compound & symmetry & case & functional & static permittivity & experimental value \\
\hline
Cs$_{2}$Ac$_{2}$SeS$_{3}$ & Pm, No. 6 & - & r2SCAN meta-GGA & 11.3 & - \\
zinc telluride & P4$_{2}$/mnm, No. 136 & - & DFT (PBEsol) & 10.6 & ZnTe (cubic, F-43m): static permittivity = 10.4 (300 K) \\
Sr$_{6}$SiO$_{8}$ & Fm$\bar{3}$m, No. 225 & - & DFT (PBEsol) & 16.9 & - \\
Be$_{4}$SO$_{3}$ & Amm2, No. 38 & under biaxial strain of +2% in the (001) plane & r2SCAN meta-GGA & 9.5 & - \\